GaN, (Mn_Ga–V_Ga) defect complex, charge +1, spin 2, about C1 symmetry, nucleus: Ga with 4 N at 1.93 to 1.97 Å, 6.1 Å from the atom with the most spin / DFT-HSE06 (remark: a state with opposed spins is lower; the ground state is unsure; the isotropic part lacks core polarization) / isotropic ⁶⁹Ga hyperfine coupling a -23.4 MHz / axial ⁶⁹Ga hyperfine coupling b (A∥ = a + 2b) 0.19 MHz